First-principles data

Task: estimate the transition-state theory on optB88-vdW//r2SCAN+rVV10 result for AsH3 adsorbed on amorphous SiO₂ dried to 1.4 free OH per nm², with strained Si atoms exposed (1.45 nm² supercell) (remark: not checked against measurements; one patch of a glass that a learned potential made; the slab has a lower form).
Answer: activation energy for molecular desorption from the Arrhenius equation at 250 °C 0.29 eV, lg(k_des/s⁻¹), molecular desorption, T = 150 °C 11.7, lg(k_des/s⁻¹), molecular desorption, T = 250 °C 12.3, lg(k_des/s⁻¹), molecular desorption, T = 350 °C 12.8 and lg(k_des/s⁻¹), molecular desorption, T = 450 °C 13.1

Q: What does B3LYP-D4/C-PCM give for the fourth transition state in the aqueous cleavage of the Si-O bond of SiF3-OSi(OH)3 (a cluster model of SiO2) by HF2⁻ with NH4⁺ (3 further explicit waters, etchant at 1 mol/L, its parts already together, associative path; at this point: Si-O breaks)?
A: The Si–O distance to the leaving group is 3.144 Å and the imaginary frequency (absolute value) is 51 cm-1.

Q: What does B3LYP-D4/C-PCM give for the second transition state in the aqueous cleavage of the Si-N bond of Si(OH)2-NH in the ring Si(OH)2NH(SiH2NH)2 (a cluster model of silicon nitride) by H3PO4 (3 further explicit waters, etchant at 1 mol/L, associative path; at this point: H transfer)?
A: The Si–N distance to the leaving group is 2.050 Å and the imaginary frequency (absolute value) is 864 cm-1.

Task: estimate the harmonic transition-state theory on optB88-vdW//rev-vdW-DF2 result for BH₃* → BH₂* + H* on Ru(0001) precovered with 5.9 Cl/nm² (surface cell area 1.02 nm²) (remark: the same calculation in rev-vdW-DF2 missed its lab check on clean surfaces' barriers; any barrier to entering the layer is left out).
Answer: log10 of the probability of reaction per impinging gas molecule at 300 °C, provided the layer does not block it 0.0

Q: What does LC-ωPBE-D3(BJ)/SMD//B3LYP-D4 give for the aqueous cleavage of the Si-O bond of SiF2-O in the ring SiF2O(SiH2O)3 (a cluster model of SiO2) by acid hydrolysis with H3O⁺ (with 3 extra explicit water molecules and 1 M etchant, via an associative route) (remark: this method missed its lab check; the change with temperature is unreliable; probably too high, as the hydronium must stay beside the bond)?
A: The log10 of the Eyring rate constant per bond (s⁻¹) at 80 °C and 1 M etchant is -0.7 and the log10 of the Eyring rate constant per bond (s⁻¹) at 160 °C and 1 M etchant is -0.4.

Task: estimate the r²SCAN result for a regular Zn–O bond near the a-SiO₂/a-InGaZnO₄ interface (model 2) (0.1 Å into the amorphous SiO2 from interface 1, total charge 0, reaction: Zn-O + H2 → Zn-H + H-O) (remark: one path at one site in one model; may include a change elsewhere in the stack; not checked against measurements).
Answer: forward energy barrier 1.46 eV, reverse barrier 1.29 eV and energy difference between final and initial states, E_f − Ei 0.17 eV

Task: estimate the LDA result for polar orthorhombic (Pca21) ZrO₂ ((101) layer biaxially strained by +3%) (remark: not checked against measurements).
Answer: ⟨ε^S⟩, static relative permittivity 29.6, film k value (static, out-of-plane, fixed strain) 27.1, tr(ε∞)/3 5.50, clamped static relative permittivity along a (long axis) 22.6, low-frequency dielectric constant along [010], clamped cell 33.4 and static dielectric tensor component ε33 at fixed strain, with 3 along the polar axis c 32.8

Q: What does r2SCAN+rVV10 give for a 6-atom Ru cluster on TiN(111) capped by 1 ML NH occupying the N sites of the following layer (remark: an idealized termination; this method missed its lab check; reactions weren't searched for, so a lower one may exist)?
A: The energy of a surface-bond-breaking form relative to the ground-state intact form is -1.42 eV.

Q: What does LDA give for tetragonal (P42/nmc) Hf0.5Zr0.5O2 with Ba on 9.38% of the cation sites and compensating vacancies on 4.69% of the O sites (stress-free, one quasi-random Zr15Hf14Ba3O61 cell) (remark: not checked against measurements; the tetragonal cell is distorted, and is tetragonal only on average)?
A: The min(apc, bpc, cpc) is 5.105 Å, the intermediate pseudocubic lattice constant is 5.106 Å and the longest pseudocubic lattice parameter is 5.111 Å.

Q: What does PBEsol give for the band of the O-H stretch of OH bonded to two Al (the 2nd highest in wavenumber of 3 such; one mode per cell) on amorphous Al2O3 with 7.2 OH per nm² (1.1 nm² cell) (remark: not checked against measurements; one small patch, and a learned potential made the glass; rough, from few k-points)?
A: The IIR per cell (in-plane, x + y) is 38 km/mol.

Task: estimate the LDA on r2SCAN+rVV10 geometries result for a short-circuited WN(0001)/AlN(0001)/WN(0001) capacitor with a wurtzite film and N-terminated electrodes (monodomain ferroelectric 8 cation layers thick, NiAs-type WN constrained to its in-plane lattice, abrupt interfaces) (remark: the same calculation in HSE06 missed its lab check; an electrode reconstructed; sensitive to spin).
Answer: electron injection barrier at the electrode from which the polarization points away 3.53 eV, electron Schottky barrier height with polarization pointing toward the interface 3.61 eV, p-type Schottky barrier with polarisation pointing away from the interface 0.79 eV and p-type SBH (polarization into the interface) 0.71 eV

Task: estimate the optB88-vdW//rev-vdW-DF2 result for the decomposition of chemisorbed or physisorbed AlClF₂ to surface-bound AlClF and F on Al/Ir-terminated IrAl(110) (remark: the same calculation in rev-vdW-DF2 missed its lab check).
Answer: activation energy from the adsorbed reactant 0.75 eV and apparent activation energy relative to the gas-phase reactant -1.56 eV

Task: estimate the LDA on r2SCAN geometries result for the intrinsic SF on (111) in cubic Ge (Fd-3m, No. 227) (electron concentration 2×10²⁰ cm⁻³) (remark: not checked against measurements).
Answer: fault energy per unit area 71.4 mJ/m²

Task: estimate the G0W0@r2SCAN + r2SCAN relaxation energies result for S incorporated on the F sublattice in tetragonal MgF₂ (remark: an unsure finite-size correction; a charge may not be stable; the host's gap may be too narrow; not converged with the cell's size; not checked against measurements).
Answer: (2+/+) double donor level above the valence band 4.41 eV

Task: estimate the B3LYP-D4/C-PCM with 12 explicit outer waters result for aqueous [Al(C2H3O2)(H2O)5]²⁺ (octahedral, singlet, ligand bound by 1 carboxyl O; ligand, in any protonation state: acetate).
Answer: mean length of the Al–O bonds to the ligand's carboxyl donors 1.911 Å, average Al–OH₂ bond length 1.907 Å, no. of H-bonds donated to outer H₂O 9 and hydrogen-bond number NHB (donor: outer waters, acceptor: solute) 2

Q: What does RPBE//r2SCAN+rVV10 give for the reaction Hf-N-H* + AlCl3 → Hf-N-AlCl2* + HCl (next cycle's ligand exchange; following N-H* + HfCl4 → N-HfCl3* + HCl and then N-HfCl3* + NH3 → N-HfCl2(NH2)* + HCl and then N-HfCl2(NH2)* + NH3 → N-HfCl(NH2)2* + HCl and then N-HfCl(NH2)2* + NH3 → N-Hf(NH2)3* + HCl; the grafted Hf is bonded to one N and two NH2 of the surface) on β-Si₃N₄(0001) with 6.0 surface NH₂ and 6.0 surface NH species per square nanometre (1.50 nm² surface cell) (remark: not checked against measurements)?
A: The reactant adsorption energy (negative if bound) is -1.93 eV, the reaction energy from separated reactants to separated products is -0.94 eV, the energy of reaction from isolated reactants to adsorbed products, before any product desorbs is -1.06 eV and the desorption energy of the gas-phase product is 0.12 eV.

Q: What does r2SCAN+rVV10//rev-vdW-DF2 give for the reaction CCHCH(O)CHC* → CCHCHCHC* + O* on Ir(111) (remark: the same calculation in rev-vdW-DF2 missed its lab check)?
A: The activation energy from the adsorbed reactant is 0.68 eV.

Q: What does r2SCAN-D4//ωB97X-D3(BJ) give for gaseous NEt3 (name: triethylamine)?
A: The adiabatic ionisation energy is 7.07 eV.

Task: estimate the transition-state theory on r2SCAN+rVV10 result for the reaction [C4H10O3Si]H* + MoCl5 → [C4H10O3Si]MoCl4* + HCl at a full inhibitor layer of butyltrihydroxysilane (bound by Si(nBu)(OH)3 → SiC4H11O3* + ½ H2; 5.4 per nm²), less one molecule per cell, on bare (110) face of tungsten (1.48 nm² surface unit cell, gas-phase pressure of 10 Pa) (remark: not checked against measurements; an unconfirmed saddle; each molecule is taken to wait as the bound ion; the adsorbed precursor is ionized, so this holds only at about one per cell; the reference layer relaxed to a lower form; the separated products may be too high; with estimated vibrations).
Answer: log10(net TOF / s⁻¹) at 250 °C, without competing reactions 1.6, log10(net TOF / s⁻¹) at 400 °C, without competing reactions 3.6 and log10(net TOF / s⁻¹) at 550 °C, without competing reactions 4.0

Q: What does DLPNO-CCSD(T)/CBS//B3LYP-D4 plus ωB97M-V/SMD solvation give for aqueous-phase scission of the gallium–phosphorus bond in Ga(OH)₂(H₂O)-PH₂ (a molecular model for GaP) by the OH⁻ ion (2 further explicit waters, etchant at 1 mol/L, an alternative to the lowest path found, hydrolysis) (remark: this method missed its lab check; the metal has fewer neighbors than in many solids, so may react far more easily than its film; the metal may hold too few waters; ωB97M-V's barriers on metals are below measured ones)?
A: The Δ‡G at 25 °C (greatest increase from the reactants or any preceding local minimum) is 108.8 kJ mol⁻¹.

Q: What does ωB97M(2)//PBE0-D3(BJ) give for the gas-phase reaction Sr(NEt2)2 → SrH(NEt2) + EtN=CHMe (remark: not checked against measurements)?
A: The ΔrH(298 K) is 156.7 kJ mol⁻¹.

Task: estimate the rev-vdW-DF2 result for the bond scission of adsorbed SiBr₂N(CH₃)₂ that gives N(CH₃)₂* and SiBr₂* on Si-terminated WSi₂(112) with the tetragonal crystal structure (remark: not checked against measurements).
Answer: ΔE of reaction with adsorbates at infinite separation 0.11 eV

Q: What does HSE06-D3(BJ)//r2SCAN+rVV10 give for the reaction Hf(py)* + pyridine(g) → Hf(py)2* (py = pyridine) at a top Hf atom (originally bonded to already come out onto the surface, 6.3 Å from its site, and has 6 F) on m-HfO₂(-111) fluorinated to 18.3 F per nm² (with surface reconstruction, 1.31 nm² surface cell) (remark: not checked against measurements; crowded by its periodic images; the surface has many rebuilt forms, and lower ones may exist; the surface is metastable, as it has a lower form)?
A: The ligand-uptake reaction energy is -1.85 eV.

Q: What does r2SCAN+rVV10 give for a cubic-derived (Fm-3m) HfO₂ (100) film with 8 layers of metal ions and vacuum on both sides (uncovered surfaces, symmetry kept fixed) (remark: not checked against measurements; keeps its phase only while its symmetry is held)?
A: The surface formation energy (mean of both faces) is 2.98 J/m^2, the relative energy ΔE referenced to monoclinic P21/c bulk is 793.1 meV per cation, the energy relative to the most stable structure found for this film is 312 meV per cation and the abs. face-to-face vacuum-level offset is 0.00 eV.

Q: What does RPBE//rev-vdW-DF2 give for the Mo(111) surface reaction step N(CH₃)₂(s) + N₂H₄(s) → HN(CH₃)₂(s) + NH₂NH(s), with (s) denoting an adsorbed surface species?
A: The Ea relative to separately adsorbed reactants is 0.18 eV.

Task: estimate the r2SCAN ΔSCF on r2SCAN+rVV10 geometries result for a surface Si atom (bonded to 3 Si, and to N of the adsorbate; 0.5 Å below the adsorbate-free surface's top heavy atom) beside intact adsorbed NH3 on bare Si(100), with buckled dimers (p(2×2)) (coverage 0.85 per nm²).
Answer: silicon 2p3/2 ionisation energy referred to the adsorbate-free surface's vacuum level after calibration against a single measured line 105.07 eV, Si 2p3/2 core-level shift with respect to the substrate line 0.83 eV, initial-state contribution to the Si 2p3/2 core-level shift relative to the substrate peak 0.65 eV and final-state contribution to the Si 2p3/2 core-level shift relative to the substrate peak 0.18 eV

Task: estimate the r²SCAN result for Ru on a lattice site in cubic Cu (Fm-3m, No. 225) (108 atoms in the defect-free supercell).
Answer: atomic magnetic moment of ruthenium 0.00 μB

Task: estimate the r²SCAN result for an O atom (bonded to 1 In, 1 Ga and 1 Zn at 1.84 to 2.06 Å) in InGaZnO₄ in the amorphous phase (defect-free, melt-quenched sample 3) (remark: such values missed their lab check; a learned potential made the glass).
Answer: ¹⁷O QCC (C_Q) 5.06 MHz and asymmetry ηQ of the quadrupole coupling tensor 0.41

Task: estimate the ωB97M-V//ωB97X-D3(BJ) result for the ionizing collision of an electron with a free ScS molecule yielding Sc + S⁺ + 2e (remark: not checked against measurements).
Answer: thermochemical threshold at 0 K 14.95 eV

Q: What does r2SCAN+rVV10 give for MgCp2 adsorbed on fluorinated β-Ga2O3(010), with 2.9 terminal F and 8.7 bridging F per nm² (non-dissociative adsorption, θ = 0.73 nm⁻²) (remark: partly dissociated, with a bond stretched by over 18%; the surface is metastable, as it has a lower form; a bond of the surface opens)?
A: The shortest C_ads–Ga_surf bond distance is 2.04 Å, the shortest Mg_ads–O_surf bond distance is 2.10 Å, the shortest Mg_ads–F_surf bond distance is 1.96 Å, the maximum change in Mg–C bond length upon adsorption is 1.724 Å, the largest C-C bond length change, adsorbed minus free molecule is 0.060 Å and the maximum change in C–H bond length upon adsorption is 0.016 Å.

Task: estimate the r²SCAN result for an O atom (bonded to 2 In, 1 Ga and 1 Zn; 3.47 Å from the defect) at interstitial H (charge -1; as a hydroxyl; nearest metals Ga at 2.3 Å, In at 2.4 Å, In at 2.6 Å, Zn at 2.7 Å and In at 2.9 Å) in amorphous indium gallium zinc oxide with an atomic ratio of In:Ga:Zn = 2:1:2 (remark: not checked against measurements; a learned potential made the glass; metals trap two of the electrons, and in HSE06 such forms are almost never as stable as charge +1; without the cell's charged background, about 0.2 eV higher per unit of positive charge; with the core hole its sign may differ).
Answer: initial-state O 1s binding energy relative to the average for oxygen in the defect-free film -0.26 eV and initial-state O 1s core-level shift (CLS) from the same atom's binding energy in the pristine structure 0.05 eV

Q: What does ωB97M-V//ωB97X-D3(BJ) give for the reactant complex of the gas-phase ligand exchange MoOCl4 + SiH3N(CH3)2 → MoO(N(CH3)2)Cl3 + SiH3Cl (spin singlet) (remark: not checked against measurements)?
A: The enthalpy relative to the separated reactants at 298 K is -58.9 kJ mol⁻¹.